Compound & Case & Functional & Remark & First-reactant net spin population, absolute value \\
\hline
transition state of the gas-phase oxygen transfer Ru(CH3)Cp(CO) + N2O → RuO(CH3)Cp(CO) + N2 & singlet-state reaction & ωB97X-D3(BJ) & spin-contaminated & 0.47 \\